At the rev-vdW-DF2 level, an ordered monolayer of the carboxylic acid C13H10O2 (R-COOH → RCOO* + H*, R = biphenyl-4-yl, H* on a surface anion) on bare monoclinic WO3(001) (1.84 molecules per nm², 1 per cell) (remark: this kind of calculation missed its lab check; such tilts were far too large; protons moved, so the layer isn't quite the equation's product) shows a tilt of the tails from the surface normal of 69 degrees. According to LDA on rescaled PBEsol geometries, a (30-31)-oriented surface of Ru (elemental ruthenium) (P63/mmc) (unreconstructed, terrace ending in a close pair of planes, vicinal to (10-10), second lowest-energy edge termination in PBEsol, whose least coordinated atom is Ru with 6 neighbours) (remark: not checked against measurements) has a surface energy of 3.89 J/m². According to r2SCAN on HSE06 geometries, S_O in monoclinic hafnium(IV) oxide (charge -1, spin 1/2, on the O site with 3 Hf at a mean 2.08 Å, about C1 symmetry, nucleus: O with 4 Hf at 2.13 to 2.27 Å, 2.14 Å from the atom with the most spin) has a quadrupole coupling eQVzz/h of ¹⁷O of -0.28 MHz and a net spin on the atom (in its Voronoi cell) of 0.071 electrons. According to r2SCAN+rVV10//rev-vdW-DF2, the conversion of CH* + O* to OH* + C* on the Pt(111) slab (remark: the same calculation in rev-vdW-DF2 missed its lab check) has an activation barrier from the separately adsorbed reactants of 2.14 eV.